Relaxed structures from a DFT study of CH3CHOH adsorbed on Ir(111) precovered with 2.9 PF3 per nm²

They can include metastable forms and reference structures, such as a clean host or a free molecule. Learned potentials proposed many of the starting structures, and made any amorphous part.

A slab (C2F9H5Ir96OP3), relaxed in rev-vdW-DF2 with the first 64 atoms held:
116
Lattice="10.9144 0 0 -5.4572 9.4522 0 0 0 27.5" pbc="T T F"
Ir 1.364 0.788 6
Ir 4.093 0.788 6
Ir 6.822 0.788 6
Ir 9.55 0.788 6
Ir 0 3.151 6
Ir 2.729 3.151 6
Ir 5.457 3.151 6
Ir 8.186 3.151 6
Ir -1.364 5.514 6
Ir 1.364 5.514 6
Ir 4.093 5.514 6
Ir 6.822 5.514 6
Ir -2.729 7.877 6
Ir 0 7.877 6
Ir 2.729 7.877 6
Ir 5.457 7.877 6
Ir 0 0 8.228
Ir 2.729 0 8.228
Ir 5.457 0 8.228
Ir 8.186 0 8.228
Ir -1.364 2.363 8.228
Ir 1.364 2.363 8.228
Ir 4.093 2.363 8.228
Ir 6.822 2.363 8.228
Ir -2.729 4.726 8.228
Ir 0 4.726 8.228
Ir 2.729 4.726 8.228
Ir 5.457 4.726 8.228
Ir -4.093 7.089 8.228
Ir -1.364 7.089 8.228
Ir 1.364 7.089 8.228
Ir 4.093 7.089 8.228
Ir 0 1.575 10.456
Ir 2.729 1.575 10.456
Ir 5.457 1.575 10.456
Ir 8.186 1.575 10.456
Ir -1.364 3.938 10.456
Ir 1.364 3.938 10.456
Ir 4.093 3.938 10.456
Ir 6.822 3.938 10.456
Ir -2.729 6.301 10.456
Ir 0 6.301 10.456
Ir 2.729 6.301 10.456
Ir 5.457 6.301 10.456
Ir -4.093 8.665 10.456
Ir -1.364 8.665 10.456
Ir 1.364 8.665 10.456
Ir 4.093 8.665 10.456
Ir 1.364 0.788 12.684
Ir 4.093 0.788 12.684
Ir 6.822 0.788 12.684
Ir 9.55 0.788 12.684
Ir 0 3.151 12.684
Ir 2.729 3.151 12.684
Ir 5.457 3.151 12.684
Ir 8.186 3.151 12.684
Ir -1.364 5.514 12.684
Ir 1.364 5.514 12.684
Ir 4.093 5.514 12.684
Ir 6.822 5.514 12.684
Ir -2.729 7.877 12.684
Ir 0 7.877 12.684
Ir 2.729 7.877 12.684
Ir 5.457 7.877 12.684
Ir 2.734 0.001 14.895
Ir -1.358 2.351 14.902
Ir 1.355 2.354 14.906
Ir 4.097 2.364 14.89
Ir 6.827 2.369 14.909
Ir 0.003 4.722 14.891
Ir 2.731 4.737 14.911
Ir 5.467 4.722 14.899
Ir 8.179 4.71 14.897
Ir -4.092 7.093 14.909
Ir -1.361 7.099 14.904
Ir 1.373 7.082 14.905
Ir 4.088 7.081 14.915
Ir -0.002 9.443 14.898
Ir 2.736 9.448 14.897
Ir 0.02 0 14.952
Ir -2.713 6.267 17.039
Ir 8.183 1.543 17.068
Ir 2.756 1.598 17.052
Ir 5.451 1.551 17.061
Ir -1.349 3.948 17.059
Ir 1.361 3.935 17.061
Ir 4.089 3.915 17.059
Ir -0.009 6.285 17.069
Ir 5.474 6.3 17.068
Ir -4.068 8.646 17.119
Ir 1.354 8.675 17.067
Ir 4.079 8.658 17.072
Ir -1.371 8.655 17.215
Ir 0.003 1.579 17.314
Ir 6.818 3.919 17.307
Ir 2.728 6.299 17.301
C -1.923 8.546 19.238
O -3.427 8.585 19.279
P -0.018 1.701 19.461
P 6.731 3.913 19.451
P 2.691 6.33 19.451
H -1.637 7.55 19.61
H -3.75 7.713 19.586
H 3.77 1.184 19.799
C 4.06 0.181 20.145
H 5.159 0.128 20.167
F -0.837 2.846 20.17
F 5.341 4.059 20.182
F 2.393 5.005 20.246
F 3.978 6.774 20.247
F 1.658 7.257 20.202
F 10.335 0.49 20.297
F 1.325 1.911 20.252
F 7.244 2.666 20.262
F 7.5 5.032 20.269
H 3.679 0.042 21.172

A slab (C2F9H5Ir96OP3), relaxed in rev-vdW-DF2 with the first 64 atoms held:
116
Lattice="10.9144 0 0 -5.4572 9.4522 0 0 0 27.5" pbc="T T F"
Ir 1.364 0.788 6
Ir 4.093 0.788 6
Ir 6.822 0.788 6
Ir 9.55 0.788 6
Ir 0 3.151 6
Ir 2.729 3.151 6
Ir 5.457 3.151 6
Ir 8.186 3.151 6
Ir -1.364 5.514 6
Ir 1.364 5.514 6
Ir 4.093 5.514 6
Ir 6.822 5.514 6
Ir -2.729 7.877 6
Ir 0 7.877 6
Ir 2.729 7.877 6
Ir 5.457 7.877 6
Ir 0 0 8.228
Ir 2.729 0 8.228
Ir 5.457 0 8.228
Ir 8.186 0 8.228
Ir -1.364 2.363 8.228
Ir 1.364 2.363 8.228
Ir 4.093 2.363 8.228
Ir 6.822 2.363 8.228
Ir -2.729 4.726 8.228
Ir 0 4.726 8.228
Ir 2.729 4.726 8.228
Ir 5.457 4.726 8.228
Ir -4.093 7.089 8.228
Ir -1.364 7.089 8.228
Ir 1.364 7.089 8.228
Ir 4.093 7.089 8.228
Ir 0 1.575 10.456
Ir 2.729 1.575 10.456
Ir 5.457 1.575 10.456
Ir 8.186 1.575 10.456
Ir -1.364 3.938 10.456
Ir 1.364 3.938 10.456
Ir 4.093 3.938 10.456
Ir 6.822 3.938 10.456
Ir -2.729 6.301 10.456
Ir 0 6.301 10.456
Ir 2.729 6.301 10.456
Ir 5.457 6.301 10.456
Ir -4.093 8.665 10.456
Ir -1.364 8.665 10.456
Ir 1.364 8.665 10.456
Ir 4.093 8.665 10.456
Ir 1.364 0.788 12.684
Ir 4.093 0.788 12.684
Ir 6.822 0.788 12.684
Ir 9.55 0.788 12.684
Ir 0 3.151 12.684
Ir 2.729 3.151 12.684
Ir 5.457 3.151 12.684
Ir 8.186 3.151 12.684
Ir -1.364 5.514 12.684
Ir 1.364 5.514 12.684
Ir 4.093 5.514 12.684
Ir 6.822 5.514 12.684
Ir -2.729 7.877 12.684
Ir 0 7.877 12.684
Ir 2.729 7.877 12.684
Ir 5.457 7.877 12.684
Ir 0.003 0.011 14.911
Ir -1.356 2.356 14.905
Ir 1.359 2.355 14.915
Ir 4.093 2.367 14.908
Ir 6.825 2.373 14.904
Ir 0.007 4.722 14.897
Ir 5.462 4.727 14.895
Ir 8.184 4.717 14.898
Ir -4.089 7.09 14.89
Ir -1.359 7.096 14.91
Ir 1.371 7.077 14.902
Ir 4.083 7.08 14.906
Ir -2.719 9.448 14.899
Ir -0.007 9.436 14.897
Ir 2.731 9.448 14.891
Ir 2.749 4.726 14.952
Ir 5.473 1.541 17.038
Ir 2.745 1.575 17.067
Ir 8.176 1.56 17.069
Ir -1.375 3.949 17.067
Ir 1.351 3.932 17.072
Ir 4.117 3.92 17.119
Ir -2.735 6.278 17.061
Ir -0.003 6.269 17.068
Ir 5.484 6.324 17.052
Ir -4.097 8.641 17.059
Ir 1.379 8.674 17.058
Ir 4.09 8.662 17.061
Ir 6.815 3.929 17.215
Ir -0.001 1.573 17.301
Ir 2.731 6.305 17.314
Ir -1.368 8.646 17.307
C 6.263 3.818 19.237
O 4.76 3.854 19.279
P -0.036 1.603 19.451
P 2.712 6.432 19.461
P -1.461 8.647 19.451
H 6.55 2.822 19.608
H 4.439 2.979 19.581
H 6.499 5.908 19.801
C 6.788 4.905 20.146
F 10.563 0.281 20.245
F 1.258 2.028 20.246
F -1.055 2.543 20.203
H 7.887 4.851 20.167
F 1.909 7.589 20.168
F -2.857 8.758 20.178
F 4.731 0.339 20.266
F 2.137 5.229 20.299
F 4.058 6.627 20.251
F -0.916 7.419 20.269
H 6.407 4.764 21.172

A slab (C2F9H5Ir96OP3), relaxed in rev-vdW-DF2 with the first 64 atoms held:
116
Lattice="10.9144 0 0 -5.4572 9.4522 0 0 0 27.5" pbc="T T F"
Ir 1.364 0.788 6
Ir 4.093 0.788 6
Ir 6.822 0.788 6
Ir 9.55 0.788 6
Ir 0 3.151 6
Ir 2.729 3.151 6
Ir 5.457 3.151 6
Ir 8.186 3.151 6
Ir -1.364 5.514 6
Ir 1.364 5.514 6
Ir 4.093 5.514 6
Ir 6.822 5.514 6
Ir -2.729 7.877 6
Ir 0 7.877 6
Ir 2.729 7.877 6
Ir 5.457 7.877 6
Ir 0 0 8.228
Ir 2.729 0 8.228
Ir 5.457 0 8.228
Ir 8.186 0 8.228
Ir -1.364 2.363 8.228
Ir 1.364 2.363 8.228
Ir 4.093 2.363 8.228
Ir 6.822 2.363 8.228
Ir -2.729 4.726 8.228
Ir 0 4.726 8.228
Ir 2.729 4.726 8.228
Ir 5.457 4.726 8.228
Ir -4.093 7.089 8.228
Ir -1.364 7.089 8.228
Ir 1.364 7.089 8.228
Ir 4.093 7.089 8.228
Ir 0 1.575 10.456
Ir 2.729 1.575 10.456
Ir 5.457 1.575 10.456
Ir 8.186 1.575 10.456
Ir -1.364 3.938 10.456
Ir 1.364 3.938 10.456
Ir 4.093 3.938 10.456
Ir 6.822 3.938 10.456
Ir -2.729 6.301 10.456
Ir 0 6.301 10.456
Ir 2.729 6.301 10.456
Ir 5.457 6.301 10.456
Ir -4.093 8.665 10.456
Ir -1.364 8.665 10.456
Ir 1.364 8.665 10.456
Ir 4.093 8.665 10.456
Ir 1.364 0.788 12.684
Ir 4.093 0.788 12.684
Ir 6.822 0.788 12.684
Ir 9.55 0.788 12.684
Ir 0 3.151 12.684
Ir 2.729 3.151 12.684
Ir 5.457 3.151 12.684
Ir 8.186 3.151 12.684
Ir -1.364 5.514 12.684
Ir 1.364 5.514 12.684
Ir 4.093 5.514 12.684
Ir 6.822 5.514 12.684
Ir -2.729 7.877 12.684
Ir 0 7.877 12.684
Ir 2.729 7.877 12.684
Ir 5.457 7.877 12.684
Ir 2.73 0.007 14.913
Ir 8.19 0.001 14.899
Ir 1.373 2.359 14.912
Ir 4.085 2.361 14.907
Ir 6.823 2.357 14.902
Ir 9.545 2.357 14.904
Ir 0.011 4.735 14.899
Ir 2.741 4.727 14.882
Ir 8.185 4.721 14.899
Ir -1.354 7.083 14.909
Ir 1.363 7.082 14.911
Ir 4.102 7.084 14.913
Ir 6.817 7.081 14.916
Ir -5.449 9.449 14.885
Ir 0.004 9.447 14.878
Ir 5.478 4.724 14.952
Ir 5.457 1.548 17.046
Ir -1.334 3.94 17.046
Ir -0.002 1.565 17.071
Ir 1.381 3.942 17.063
Ir 4.08 3.937 17.071
Ir 6.847 3.915 17.119
Ir -2.707 6.301 17.064
Ir 2.744 6.295 17.068
Ir -4.098 8.667 17.067
Ir -1.347 8.663 17.064
Ir 1.374 8.685 17.067
Ir 4.094 8.69 17.067
Ir 8.199 1.581 17.223
Ir 2.734 1.571 17.311
Ir 0.02 6.307 17.313
Ir 5.463 6.311 17.317
C 7.829 2.042 19.242
O 7.252 3.414 19.287
P 2.743 1.563 19.459
H 7.976 4.035 19.523
P 0.001 6.314 19.456
P 5.423 6.346 19.462
H 6.989 1.411 19.568
H -1.077 2.581 19.889
F 2.215 0.297 20.235
H 9.354 0.905 20.229
F 4.103 1.735 20.235
C 8.994 1.943 20.2
F 1.914 2.649 20.245
F 4.614 5.248 20.245
F -0.998 5.356 20.235
F -0.35 7.636 20.238
F 4.864 7.606 20.226
F 1.301 5.935 20.258
F 6.782 6.212 20.259
H 8.68 2.232 21.219

A slab (C2F9H5Ir96OP3), relaxed in rev-vdW-DF2 with the first 64 atoms held:
116
Lattice="10.9144 0 0 -5.4572 9.4522 0 0 0 27.5" pbc="T T F"
Ir 1.364 0.788 6
Ir 4.093 0.788 6
Ir 6.822 0.788 6
Ir 9.55 0.788 6
Ir 0 3.151 6
Ir 2.729 3.151 6
Ir 5.457 3.151 6
Ir 8.186 3.151 6
Ir -1.364 5.514 6
Ir 1.364 5.514 6
Ir 4.093 5.514 6
Ir 6.822 5.514 6
Ir -2.729 7.877 6
Ir 0 7.877 6
Ir 2.729 7.877 6
Ir 5.457 7.877 6
Ir 0 0 8.228
Ir 2.729 0 8.228
Ir 5.457 0 8.228
Ir 8.186 0 8.228
Ir -1.364 2.363 8.228
Ir 1.364 2.363 8.228
Ir 4.093 2.363 8.228
Ir 6.822 2.363 8.228
Ir -2.729 4.726 8.228
Ir 0 4.726 8.228
Ir 2.729 4.726 8.228
Ir 5.457 4.726 8.228
Ir -4.093 7.089 8.228
Ir -1.364 7.089 8.228
Ir 1.364 7.089 8.228
Ir 4.093 7.089 8.228
Ir 0 1.575 10.456
Ir 2.729 1.575 10.456
Ir 5.457 1.575 10.456
Ir 8.186 1.575 10.456
Ir -1.364 3.938 10.456
Ir 1.364 3.938 10.456
Ir 4.093 3.938 10.456
Ir 6.822 3.938 10.456
Ir -2.729 6.301 10.456
Ir 0 6.301 10.456
Ir 2.729 6.301 10.456
Ir 5.457 6.301 10.456
Ir -4.093 8.665 10.456
Ir -1.364 8.665 10.456
Ir 1.364 8.665 10.456
Ir 4.093 8.665 10.456
Ir 1.364 0.788 12.684
Ir 4.093 0.788 12.684
Ir 6.822 0.788 12.684
Ir 9.55 0.788 12.684
Ir 0 3.151 12.684
Ir 2.729 3.151 12.684
Ir 5.457 3.151 12.684
Ir 8.186 3.151 12.684
Ir -1.364 5.514 12.684
Ir 1.364 5.514 12.684
Ir 4.093 5.514 12.684
Ir 6.822 5.514 12.684
Ir -2.729 7.877 12.684
Ir 0 7.877 12.684
Ir 2.729 7.877 12.684
Ir 5.457 7.877 12.684
Ir -1.357 2.368 14.908
Ir 1.375 2.371 14.9
Ir 4.099 2.37 14.917
Ir 6.828 2.358 14.884
Ir -2.721 4.723 14.904
Ir 0.002 4.727 14.899
Ir 2.73 4.713 14.943
Ir 5.457 4.719 14.912
Ir -4.089 7.092 14.912
Ir -1.361 7.092 14.874
Ir 1.375 7.095 14.911
Ir 4.1 7.078 14.878
Ir -5.447 9.442 14.901
Ir -2.732 9.446 14.912
Ir 0.013 9.45 14.912
Ir 2.728 9.443 14.914
Ir 0.011 1.547 17.044
Ir 2.735 1.562 17.066
Ir 5.483 1.57 17.068
Ir 8.194 1.584 17.073
Ir 1.355 3.931 17.116
Ir 6.868 3.923 17.067
Ir -2.698 6.277 17.065
Ir -0.012 6.321 17.051
Ir 2.755 6.304 17.066
Ir 5.461 6.296 17.069
Ir 4.117 8.646 17.064
Ir -1.345 8.65 17.062
Ir -1.34 3.924 17.221
Ir 4.126 3.925 17.312
Ir -4.07 8.644 17.309
Ir 1.389 8.658 17.313
C -0.756 3.811 19.24
O 0.716 4.011 19.294
P 4.178 3.907 19.457
H 0.88 4.953 19.517
P 1.404 8.648 19.457
P -4.076 8.651 19.457
H -0.874 2.763 19.555
H -1.323 5.805 19.904
F 0.824 0.45 20.237
F 3.651 2.648 20.241
F 5.548 4.072 20.219
H -2.519 4.531 20.224
C -1.442 4.752 20.203
F 1.058 7.307 20.233
F 6.035 7.542 20.236
F -2.714 8.506 20.237
F 2.731 8.986 20.236
F 5.898 0.144 20.262
F 3.368 5.004 20.258
H -1.039 4.619 21.223

A slab (F9Ir96P3), relaxed in rev-vdW-DF2 with the first 64 atoms held:
108
Lattice="10.9144 0 0 -5.4572 9.4522 0 0 0 27.5" pbc="T T F"
Ir 1.364 0.788 6
Ir 4.093 0.788 6
Ir 6.822 0.788 6
Ir 9.55 0.788 6
Ir 0 3.151 6
Ir 2.729 3.151 6
Ir 5.457 3.151 6
Ir 8.186 3.151 6
Ir -1.364 5.514 6
Ir 1.364 5.514 6
Ir 4.093 5.514 6
Ir 6.822 5.514 6
Ir -2.729 7.877 6
Ir 0 7.877 6
Ir 2.729 7.877 6
Ir 5.457 7.877 6
Ir 0 0 8.228
Ir 2.729 0 8.228
Ir 5.457 0 8.228
Ir 8.186 0 8.228
Ir -1.364 2.363 8.228
Ir 1.364 2.363 8.228
Ir 4.093 2.363 8.228
Ir 6.822 2.363 8.228
Ir -2.729 4.726 8.228
Ir 0 4.726 8.228
Ir 2.729 4.726 8.228
Ir 5.457 4.726 8.228
Ir -4.093 7.089 8.228
Ir -1.364 7.089 8.228
Ir 1.364 7.089 8.228
Ir 4.093 7.089 8.228
Ir 0 1.575 10.456
Ir 2.729 1.575 10.456
Ir 5.457 1.575 10.456
Ir 8.186 1.575 10.456
Ir -1.364 3.938 10.456
Ir 1.364 3.938 10.456
Ir 4.093 3.938 10.456
Ir 6.822 3.938 10.456
Ir -2.729 6.301 10.456
Ir 0 6.301 10.456
Ir 2.729 6.301 10.456
Ir 5.457 6.301 10.456
Ir -4.093 8.665 10.456
Ir -1.364 8.665 10.456
Ir 1.364 8.665 10.456
Ir 4.093 8.665 10.456
Ir 1.364 0.788 12.684
Ir 4.093 0.788 12.684
Ir 6.822 0.788 12.684
Ir 9.55 0.788 12.684
Ir 0 3.151 12.684
Ir 2.729 3.151 12.684
Ir 5.457 3.151 12.684
Ir 8.186 3.151 12.684
Ir -1.364 5.514 12.684
Ir 1.364 5.514 12.684
Ir 4.093 5.514 12.684
Ir 6.822 5.514 12.684
Ir -2.729 7.877 12.684
Ir 0 7.877 12.684
Ir 2.729 7.877 12.684
Ir 5.457 7.877 12.684
Ir 9.554 2.35 14.897
Ir 1.378 2.355 14.887
Ir 4.098 2.368 14.916
Ir 6.819 2.356 14.887
Ir 0.013 4.73 14.897
Ir 2.744 4.722 14.913
Ir 5.45 4.72 14.912
Ir 8.181 4.729 14.899
Ir -4.09 7.098 14.914
Ir -1.359 7.095 14.887
Ir 1.373 7.101 14.914
Ir 4.099 7.086 14.887
Ir -5.446 9.44 14.912
Ir -2.73 9.446 14.916
Ir 0.009 9.447 14.916
Ir 2.724 9.44 14.915
Ir 0.002 1.591 17.068
Ir 2.725 1.574 17.068
Ir 5.478 1.573 17.068
Ir 8.201 1.591 17.074
Ir -1.348 3.929 17.076
Ir 1.354 3.929 17.073
Ir 6.862 3.93 17.069
Ir -2.702 6.273 17.073
Ir -0.006 6.279 17.069
Ir 2.746 6.297 17.069
Ir 5.46 6.297 17.071
Ir -1.346 8.647 17.068
Ir 4.112 8.651 17.069
Ir 4.106 3.93 17.304
Ir -4.077 8.656 17.305
Ir 1.38 8.657 17.303
P 4.104 3.924 19.458
P -4.068 8.659 19.46
P 1.377 8.658 19.458
F 6.057 0.335 20.226
F 0.718 0.398 20.232
F 3.473 2.703 20.221
F 5.47 3.986 20.229
F 3.362 5.075 20.229
F 0.791 7.421 20.227
F 6.156 7.476 20.232
F -2.692 8.648 20.222
F 2.744 8.77 20.227
